We ran optPBE-vdW on CuZr2 (C2/m) (under 2.5 GPa pressure) and found that its computed bandgap is 0.0 eV. As measured, CuZr2 (I4/mmm) at ambient pressure has a band gap of 0 eV (a metal, no gap).
We ran hybrid DFT (HSE06) on Ca2CuN2 (I4/mmm) and found that its computed bandgap is 0.0 eV.